Calculated properties

crystal, symmetry, system, method, remark, defect formation energy [eV]
Cs₂ClBr, #123, "point defect Cl_Br×, vs. pure elements, 32 atoms/cell", PET-OMat-S (machine-learned potential), -, -0.41
Na₂LiRh₃O₆, #12, "point defect Liᵢ×, vs. pure elements, 36 atoms/cell", r2SCAN+D3(BJ), doubtful: it includes the strain energy of another functional's geometry, 0.85
Cu₄SbAs, #99, "point defect V_Sb×, vs. pure elements, 24 atoms/cell", MACE-MPA-0 (machine-learned potential), -, 1.34
GeSi5N8, R-3m, "neutral Si vacancy (6-fold site), 28-atom cell, from the pure elements", LDA, doubtful: it includes the strain energy of another functional's geometry, 9.67
Cu₃P, #165, "point defect V_Cu× (next to 3 P), 24-atom cell, P-rich growth conditions", PET-MAD-S 1.6 (machine-learned potential), -, 0.00
Al₄PAs₂Sb, #156, "point defect V_As× (site 1 of 2), vs. pure elements, 32 atoms/cell", MACE-MPA-0 (machine-learned potential), -, 3.14
cubic Laves phase Au₂Na, -, "point defect Na_Au×, 24-atom cell, Na-rich growth conditions", r2SCAN+D3(BJ), doubtful: it includes the strain energy of another functional's geometry, -0.24
rutile NiF2, P42/mnm, "neutral O interstitial, 24-atom cell, F-rich", PBEsol, -, 2.64
delta′-NbN, P63/mmc, "neutral Nb vacancy, 36-atom cell, N-rich", r2SCAN+D3(BJ)-ATM, -, -0.20
MgZnO2, C2, "neutral O vacancy (next to 2 Mg and 2 Zn), 36-atom cell, from the pure elements", PBEsol, -, 4.86
1T-PtSe₂, -, "point defect V_Se×, 27-atom cell, Pt-rich growth conditions", PET-OMat-S (machine-learned potential), doubtful: it includes the strain energy of another functional's geometry, 1.15
Ge₂PbC₃, #156, "point defect Cuᵢ×, vs. pure elements, 24 atoms/cell", r2SCAN, -, 3.68
Ga4Al3As7, Cm, "neutral Al vacancy (site 1 of 3), 42-atom cell, from the pure elements", LDA, doubtful: it includes the strain energy of another functional's geometry, 4.21
CdZnSeTe, #156, "point defect V_Se×, vs. pure elements, 36 atoms/cell", PBE, doubtful, 2.66
orthorhombic RuB₂, -, "point defect Bᵢ×, 24-atom cell, Ru-rich growth conditions", LDA, doubtful: it includes the strain energy of another functional's geometry, 2.94
Hf₄ZrCN₄, #8, "point defect V_N× (site 3 of 4), vs. pure elements, 30 atoms/cell", PBE, doubtful: it includes the strain energy of another functional's geometry, 3.56